Within HSE06-D3(BJ)//r²SCAN+rVV10, the reaction HfH3* + F* → Hf vacancy + HfH3F(g) at a top Hf atom (originally bonded to 6 F) on amorphous HfOF2 (1.39 nm² cell) (remark: not checked against measurements; one site of one small amorphous model) is found to have an energy required for desorption of the etch product of 3.86 eV.
Within HISS, interstitial H in amorphous In-Ta oxide (In:Ta = 5:1) (remark: a learned potential made the glass; not checked against measurements) is found to have a σ(E<sub>m</sub>,min) over sites, proton hop to another O, q = +1 of 0.28 eV.
Pt_i in amorphous Al<sub>2</sub>O<sub>3</sub> (defect charge 0, energetically preferred site of each cell, arithmetic mean over cells) was studied in r²SCAN (remark: not checked against measurements; a learned potential made the glass), where its solution energy referenced to bulk Pt equals 2.52 eV and its solution energy relative to a free Pt atom equals -3.14 eV.
SiH<sub>3</sub>CH<sub>3</sub>(ads) on Si-terminated t-MoSi<sub>2</sub>(112) (O precoverage = 12.1 nm⁻²) (surface cell area 1.24 nm²) was studied in optB88-vdW//rev-vdW-DF2 (remark: the same calculation in rev-vdW-DF2 missed its lab check on clean surfaces; the surface itself rearranges; the layer has a lower arrangement that the search missed; may include a further rebuilding of the surface; it binds differently on the clean surface), where its ΔE<sub>ads</sub> relative to the clean surface (positive = weaker adsorption) equals -0.35 eV.
Within r²SCAN, an In atom (with a share of the trapped electrons; neighbours O at 2.19, 2.20, 2.21, 2.26 and 2.28 Å; nearest metal Zn at 2.82 Å; 6.67 Å from the defect) at interstitial H (charge -1; as a hydroxyl; nearest metals Zn at 2.7 Å, In at 2.7 Å, Zn at 2.8 Å, Zn at 3.1 Å and Zn at 3.1 Å) in amorphous In-Zn oxide (In:Zn = 1:2) (remark: not checked against measurements; a learned potential made the glass; it may ionize in a larger cell; metals trap two of the electrons, and in HSE06 such forms are almost never as stable as charge +1; includes a lasting rearrangement of the glass; without the cell's charged background, about 0.2 eV higher per unit of positive charge; with the core hole its sign may differ) is found to have an initial-state ΔBE(In 1s) vs. the In mean in the defect-free film of 0.10 eV and a ΔE<sub>B</sub>(In 1s, initial state) with respect to the same site in the defect-free cell of 0.06 eV.
Pt at the coincidence-lattice interface between Cu(111) and Si-terminated 3C-SiC(111) (0.72 nm² of interface per solute atom, surface cell ratio 13:9, relative rotation 13.9°, residual SiC strain -1.4% / -1.4%) was studied in r²SCAN (remark: not checked against measurements; an idealized interface, with no sites tried inside the SiC), where its ΔE<sub>seg</sub> for the most stable segregation site, bulk Cu substitutional reference (negative = attractive) equals -0.50 eV.
Within RPBE, diffusion of the interstitial O along the metastable form of the coincidence interface of Al3Sc(111) with N-terminated wurtzite AlN(000-1) (matched at 4:13 surface cells, rotated by 13.9°, AlN strained by 3.2% and 3.2%) (remark: the same calculation in r2SCAN missed its lab check; an idealized interface; the clean interface may be only metastable) is found to have a barrier height for diffusive migration along [10-1] of 1.20 eV, a barrier height for diffusive migration along [-12-1] of 1.20 eV, an excess migration barrier over bulk for the easiest direction of 0.68 eV and a migration barrier in the easiest direction minus the bulk's, plus the segregation energy of -1.23 eV.
Within rev-vdW-DF2, the band of the O-H stretch of hydrogen-bonded OH bonded to Ga and In (one mode per cell) at the reacting site after the step O-H* + HfCl4 → O-HfCl3* + HCl on amorphous InGaZnO<sub>4</sub> with 6.9 OH/nm² (cell area 1.2 nm²) (remark: such values missed their lab check in r2SCAN+rVV10; one small patch, and a learned potential made the glass; the product may have lower forms) is found to have a harm. freq. of 3084 cm^-1.
Within PBE0-D3(BJ)//ωB97X-D3(BJ), the gas-phase dissociative ionization e⁻ + ScCp2(SiH3) → ScCp2⁺ + SiH3 + 2 e⁻ (remark: not checked against measurements) is found to have a 0 K thermochemical limit for the reaction of 7.58 eV.
The band of the antisymmetric Si-O stretch of O bonded to two Si (one mode per cell) at the reacting site before the step O-SiMe3* + SiH(NMe2)3 → O-SiH(NMe2)2* + SiMe3(NMe2) (earlier: SiMe3(NMe2) binds at O-H and loses NMe2 as HNMe2) on alpha-cristobalite SiO<sub>2</sub> (101) surface carrying 4.9 × 10¹⁴ single silanols/cm² (cell area 1.6 nm²) was studied in r²SCAN+rVV10, where its average interatomic distance in the bonds that stretch equals 1.626 Å and its bond-parallel Cartesian force constant k<sub>∥</sub> between the two bonded atoms equals 25.6 eV/Å².
Within r²SCAN+rVV10, W(NtBu)2(NMe2)2 adsorbed on Ge(100)-(2×1), with one Cl on each dimer atom (associative (non-dissociative) adsorption at 0.39 nm⁻²) (remark: the gap nearly closes, so it's sensitive to the cell and method) is found to have a deformation energy of the surface of 0.01 eV, a ΔE<sub>def</sub> of the adsorbate of 0.03 eV, an E<sub>int</sub> between the deformed adsorbate and surface of -0.67 eV and a nonlocal vdW term of the adsorption energy of -0.49 eV.
gaseous Ge(O)Me (name: methyloxogermanium) was studied in G0W0@ωB97X-D3(BJ)//ωB97X-D3(BJ) (remark: not checked against measurements), where its ionisation energy of occupied level 7, counted from the highest, degenerate levels grouped equals 15.3 eV, its ionisation energy of occupied level 8, counted from the highest, degenerate levels grouped equals 15.4 eV, its ionisation energy of occupied level 9, counted from the highest, degenerate levels grouped equals 16.1 eV, its ionisation energy of occupied level 10, counted from the highest, degenerate levels grouped equals 23.4 eV, its ionisation energy of occupied level 11, counted from the highest, degenerate levels grouped equals 27.2 eV and its ionisation energy of occupied level 12, counted from the highest, degenerate levels grouped equals 28.2 eV.
Within r²SCAN+rVV10, one N2 molecule in amorphous Na2Si2O5 (at one cell's lowest site, centred 2.31 Å from the nearest atom of the undisturbed glass, closest contact N to Na 2.61 Å) (remark: not checked against measurements; a learned potential made the glass; bonds of the glass change) is found to have a solution energy (relative to the free gas, negative if bound) of -0.05 eV and a zero-point energy correction to the solution energy of 0.04 eV.
Within optB88-vdW//rev-vdW-DF2, the CHCH(CH)O* fragmentation step giving CHCHO* + CH* on an Rh(100) slab (remark: the same calculation in rev-vdW-DF2 missed its lab check) is found to have an intrinsic activation energy of the surface step, from the adsorbed reactant of 0.51 eV.
the surface step Mo(C<sub>6</sub>H<sub>6</sub>)* + O* → Mo* + cyclo[CH(O)CHCHCHCHCH]* on Mo(321) was studied in harmonic transition-state theory on rev-vdW-DF2 (remark: this method missed its lab check on barriers; the barrier may be far too high, as the path may not begin at the reactant's lowest pose; the path's real top is probably higher; only an estimate, as no saddle converged), where its log₁₀(k_−1/s⁻¹), reverse step, per site with θ = 1 for each reacting adsorbate, T = 300 °C equals 6.3.
Within ωB97M-V/SMD//B3LYP-D4, H<sub>2</sub>F<sub>3</sub>⁻-induced splitting of Si(CH<sub>2</sub>SiH<sub>3</sub>)(OH)<sub>2</sub>-NHSiH<sub>3</sub> (SiCN model cluster) at its Si–N bond under aqueous conditions (1 M etchant, 3 more waters treated explicitly, associative channel) (remark: this method missed its lab check) is found to have an E<sub>el</sub>(reactant complex) − E<sub>el</sub>(separated reactants) of -50.5 kJ mol⁻¹, an electronic energy ΔE of the first TS (formation of the silicon-fluorine bond) with the isolated reactants as zero of -32.0 kJ mol⁻¹, an E<sub>el</sub>(adduct intermediate) − E<sub>el</sub>(separated reactants) of -81.4 kJ mol⁻¹, a ΔE(TS2, Si–N cleavage) relative to separated reactants of -84.7 kJ mol⁻¹ and a relative electronic energy of the product complex (separated reactants set to zero) of -116.2 kJ mol⁻¹.
the metathesis reaction SnCl<sub>2</sub> + AlH(CH<sub>3</sub>)<sub>2</sub> → SnHCl + Al(CH<sub>3</sub>)<sub>2</sub>Cl in the gas phase was studied in ωB97X-D3(BJ), where its Sn–Cl bond distance (reacting bond, first reactant) equals 2.35 Å, its Sn-Cl Mayer BO (reacting bond, reactant 1) equals 1.01, its q<sub>Hirshfeld</sub>(Sn) in the first reactant equals 0.49 e, its length of the reacting Al–H bond in the second reactant equals 1.59 Å, its Mayer bond order of the reacting Al-H bond in the second reactant equals 0.94 and its aluminum partial charge in reactant 2 (Hirshfeld scheme) equals 0.55 e.
Within RPBE + harmonic transition-state theory on rescaled rev-vdW-DF2 geometries and vibrations, outward O diffusion at Ru(10-11) (weakest-bound O_ads of 7 per cell (10.6 atoms nm⁻²), starting 2.15–4.3 Å below the surface and ending in the first 2.15 Å below it, both at minimum-energy sites, coadsorbates staying on the surface) (remark: not checked against measurements) is found to have a log10 of the rate coefficient in 1/s at 200 °C of -1.9, a log10 of the rate coefficient in 1/s at 300 °C of 0.7 and a log10 of the rate coefficient in 1/s at 400 °C of 2.6.
Within r²SCAN ΔSCF on r²SCAN+rVV10 geometries, an N atom (bonded to 2 C and Si, and to W of the surface) of intact adsorbed trimethyl(pyrrolidino)silane on bare W(110) surface (adsorbate coverage of 0.88 per nm²) (remark: its lab check passed, but had no case like this) is found to have a N 1s binding energy (referenced to the Fermi level, calibrated to one measured line) of 399.33 eV.
Within r²SCAN, a free-standing (001) slab, 2.95 nm thick, of NbAs in I4<sub>1</sub>md, No. 109 (20 atomic planes, asymmetric terminations, upper face ending in Nb and carrying ordered H adatoms at a coverage of 8.3 nm⁻², 300 K, in-plane transport along the less conducting <100> axis, site-projected within atomic spheres) (remark: magnetic here, unlike the bulk, perhaps spuriously; its moments are unsure; functionals differ widely on its moments; not relaxed again in its lowest spin state; another spin state competes) is found to have a surface-state fraction G<sub>SS</sub>/G of the ballistic conductance (states over 75% localised within 5 Å of the surface) of 40 %.
One Ar atom in MgSiO<sub>3</sub> (amorphous) (energetically preferred site in one glass model, centered 2.47 Å from the nearest atom of the unperturbed network, closest approach Ar–O at 2.74 Å) was studied in PBE0-D3(BJ) on r²SCAN+rVV10 geometries (remark: not checked against measurements; a learned potential made the glass; bonds of the glass change), where its solution energy (relative to the free gas, negative if bound) equals 0.42 eV.
Within RPBE//r²SCAN+rVV10, the reaction Si(SiH3)4(g) → Si(SiH3)3* + SiH3* (dissociative adsorption) at the two atoms of one dimer (bare Si and bare Si) on otherwise H-passivated Si(001)-(2 × 1) surface (2.36 nm² supercell) (remark: not checked against measurements) is found to have an E<sub>ads</sub> before reaction (negative = bound) of 0.48 eV and a reaction energy relative to the separated reactants of -1.24 eV.
Within a collision-limit estimate on ωB97M-V//PBE0-D3(BJ) with Lindemann falloff, the gas-phase reaction Al(CH3)I2 → Al(CH3)I + I (remark: not checked against measurements) is found to have a log₁₀ k<sub>ub</sub> (s⁻¹), upper bound at T = 300 °C and p(N<sub>2</sub>) = 100 Pa of -14.1.
a Ruddlesden-Popper Sr<sub>5</sub>Ti<sub>4</sub>O<sub>13</sub> supercell (2 f.u.) in which Pb replaces 4 of the Sr atoms (space group P-1, lowest-energy configuration sampled, fully relaxed at zero pressure) was studied in r²SCAN+rVV10 (remark: not checked against measurements), where its O contribution to the valence band maximum equals 0.76, its Pb contribution to the valence band maximum equals 0.22, its normalized projection of the CBM onto Ti atoms equals 0.90 and its normalized projection of the CBM onto O atoms equals 0.07.
A free-standing (0001) slab, 0.71 nm thick, of WC in P-6m2, No. 187 (5 atomic layers, W-terminated on both sides, ordered O adlayer of 6.8 atoms/nm² on the top surface, T = 300 K, transport along [1-100]) was studied in RPBE on rescaled r²SCAN geometries (remark: not checked against measurements), where its ballistic conductance per unit width for a Fermi level shift of -0.2 eV equals 4.85 G₀/nm, its ballistic conductance per unit width for a Fermi level shift of -0.1 eV equals 4.62 G₀/nm, its ballistic conductance per unit width for a Fermi level shift of +0.1 eV equals 4.18 G₀/nm and its ballistic conductance per unit width for a Fermi level shift of +0.2 eV equals 3.96 G₀/nm.
Within HSE06-D3(BJ)//r²SCAN+rVV10, the reaction N-H* + N-Zr(NMe2)3* → (N)2Zr(NMe2)2* + HNMe2 (later ligand exchange; following N-H* + Zr(NMe2)4 → N-Zr(NMe2)3* + HNMe2; the grafted Zr is bonded to one NH and one NH2 of the surface) on (0001) face of β-Si<sub>3</sub>N<sub>4</sub> bearing 6.0 NH<sub>2</sub> and 6.0 NH per 100 Å² (1.50 nm² supercell) (remark: not checked against measurements) is found to have a ΔE<sub>rxn</sub> to the separated products at the best site found of 0.34 eV.
Within rev-vdW-DF2, the reaction Al(CH3)2Cl* → Al(CH3)Cl* + CH3* on Al-terminated θ-CuAl2(001) precovered with 1.1 iPr-amd per nm² (1.83 nm² cell, iPr-amd: N,N'-diisopropylacetamidinate) (remark: this method missed its lab check on clean surfaces' barriers; the clean surface's cell may differ in width) is found to have a transition-state destabilisation relative to the clean surface, both energies referenced to the gas (positive = less stable) of 0.10 eV.
Within binary-encounter-Bethe (BEB) theory on Hartree-Fock orbitals with an ωB97M-V threshold, gaseous RuH(PF3) (name: hydrido(trifluorophosphine)ruthenium) (remark: not checked against measurements) is found to have a total electron impact ionisation cross-section at 10 eV of 0.144 Å², a total electron impact ionisation cross-section at 12 eV of 0.715 Å² and a total electron impact ionisation cross-section at 15 eV of 1.92 Å².
A C atom (in C5HF6O2; bonded to 3 F and C; C-F 1.31 to 1.47 Å, C-C 1.50 Å) of reacted hexafluoroacetylacetone (enol) (split into C5HF6O2 (on Ga and N) and H (on N)) on clean (10-10) surface of GaN (adsorbate coverage of 1.01 per nm²) was studied in HSE06 ΔSCF on r²SCAN+rVV10 geometries (remark: not checked against measurements; other products may be lower; less sure, as electrons probably drifted into a level that the hole pulls down), where its ΔBE(C 1s) vs. Hhfac(g) (C bonded to 3 F and C, heavy neighbors at 1.34, 1.34, 1.34, 1.52 Å) equals -1.67 eV.
Within ωB97X-D3(BJ), the gas-phase ligand exchange Ni(CH2CHCH2)Cp + Al(C2H5)3 → Ni(C2H5)Cp + Al(CH2CHCH2)(C2H5)2 (remark: spin-contaminated) is found to have a ΔS<sub>TS</sub> (298 K, 1 bar, singlet, step 1 of 2, vs. separated reactants) of -199.8 J/(mol K) and a ZPE contribution to ΔH‡ referenced to infinitely separated reactants (singlet channel, step 1 of 2) of 2.9 kJ mol⁻¹.
An N atom (in NH2; bonded to 2 H, and to In of the surface) of the adsorbed product of the step NH3 → NH2* + H* (NH3 dissociates at a bond to H) on bare InAs(110) (coverage 0.64 per nm²) was studied in r²SCAN ΔSCF on r²SCAN+rVV10 geometries (remark: its lab check passed, but had no case like this; the product may have lower forms), where its N 1s core ionization energy (relative to the vacuum level of the surface with no adsorbate, calibrated using one experimental peak) equals 401.43 eV.
Within r²SCAN+rVV10//rev-vdW-DF2, CCHCHCHC adsorbed on the Ir(111) surface precovered with 5.8 × 10^14 O atoms/cm² (surface cell area 1.03 nm²) (remark: the same calculation in rev-vdW-DF2 missed its lab check on clean surfaces; the layer rearranges into a higher form than its reference, and a lower one may exist) is found to have a formation energy relative to CH<sub>4</sub>(g) and H<sub>2</sub>(g) of 6.00 eV and a ΔE<sub>ads</sub> relative to the clean surface (positive = weaker adsorption) of 1.23 eV.